First-principles data

[r2SCAN+rVV10 with HSE06 band edges] LiBr (100)/SiS2 (010) interface, coincidence cell 2: valence offset (film less substrate) = 0.380 eV, conduction offset (film less substrate) = 2.64 eV
[r2SCAN+rVV10] NiS (02-21)/ScF3 (110) junction: shortest distance across = 2.01 Å, interface dipole = -1.64 eV